First-principles data

| Formula | Symmetry | Case | Theory | Remark | Formation energy with Fermi level in mid gap [eV] |
|---|---|---|---|---|---|
| ordered Hg0.5Cd0.5O | #166 | O(i) defect, atomic chemical potentials pinned by the products of host decomposition | r2SCAN with HSE06 band edges | further charges may be stable | 2.44 |